Computed values

Q: What does r2SCAN give for Co₂Ho₃Ge₃ in Cmcm, no. 63?
A: The electrons per atom (filled shells, Ho 5d) is 2.2, the band centre from the Fermi level (filled shells, Ho 5d) is -2.47 eV, the electrons per atom (filled shells, Co 3d) is 7.9, the band centre from the Fermi level (filled shells, Co 3d) is -1.93 eV, the electrons per atom (filled shells, Ge 4s) is 1.3 and the band centre from the Fermi level (filled shells, Ge 4s) is -8.92 eV.